PBE0@PBE predicts that hexagonal HgZnS2 in P63mc, hexagonal (+2.25% uniaxial strain along [1-100]) has a theoretical energy gap of 2.01 eV.
LAK gives monoclinic Si2GeC in Cm, monoclinic (at 16 GPa) a theoretical energy gap of 0.00 eV.
r2SCAN gives tetragonal Sr2SnRuO6 in I4/m, tetragonal (remark: doubtful: the gap is so narrow that the bands may be crossed or inverted) a theoretical energy gap of 0.14 eV.
GW (G₀W₀@LDA) predicts that wurtzite MgTe in P63mc has a theoretical energy gap of 3.41 eV. In experiments on it, the band gap is 3.49 eV (β, wurtzite, direct).
WC gives monoclinic In2GaAl2P5 in Cm, monoclinic a theoretical energy gap of 1.46 eV.
HSE06@PBE predicts that hexagonal NaLiBa2P2 in P-62m, hexagonal has a theoretical energy gap of 1.59 eV.
r2SCAN gives trigonal InScO3 in P3m1, trigonal (+2.4% biaxial strain in the (11-20) plane) a theoretical energy gap of 2.56 eV.
PW91 predicts that tetragonal SbGaAs2 in P-4m2, tetragonal has a theoretical energy gap of 0.00 eV.
PBEsol predicts that K2CuAs in Cmcm has a theoretical energy gap of 0.96 eV.
PBE predicts that hexagonal MoNi in P-6m2, hexagonal has a theoretical energy gap of 0.00 eV.
GFN1-xTB (tight binding) gives WMoS3Se in P3m1 (+1.2% biaxial strain in the (0001) plane) (remark: doubtful: it relaxed to a cell whose proportions differ from the given one's by over 8%) a theoretical energy gap of 1.07 eV.
LDA predicts that InGaO3 in R32 has a theoretical energy gap of 1.28 eV. In the lab, InGaO3 (β-Ga2O3 type, C2/m) shows a band gap of 3.3 eV (approximate).